When K3AsP2 (space group C2/c) (-0.8% uniaxial strain along [100]) is calculated with LDA, the cell volume per atom is 30.2 Å³ per atom.
When FeCoPtAu5 (space group Pmm2) is calculated with optB88-vdW (remark: doubtful: it includes the strain energy of another functional's geometry), the heat of formation is 0.15 eV atom⁻¹.
When BaPdSn2 (space group Pnma) is calculated with PET-OMAD-S (machine-learned potential), the cell volume per atom is 26.0 Å³ per atom.
We ran PBEsol on Ge5MgSe4Te2 (space group Pmm2) and found that its average DOS within approximately ±0.4 eV of the Fermi level is 0.342 states/eV per atom.
We ran PBEsol on Co2PdSi2 (space group P4/mbm) and found that its cell volume per atom is 11.5 Å³ per atom.
When Mo2IrO6 (space group P-3m1) (at 5 gigapascals) is calculated with OFR2 (remark: not the ground state), the average DOS within approximately ±0.2 eV of the Fermi level is 0.230 states/eV per atom, the degree of spin polarisation around EF is -31.35 % and the highest spin magnetic moment among all atomic sites is 1.708 Bohr magnetons.
We ran SOGGA on RaAs2O6 (space group P-31m) (uniaxial ε_[1-100] = +2.4%, ε⊥ = 0) and found that its calculated minimum direct energy gap is 3.316 eV.
When BaGd2Se3 (space group P-3m1) is calculated with PBEsol (remark: not the ground state; without LO-TO splitting), the top zone-centre optical mode is 179 cm-1.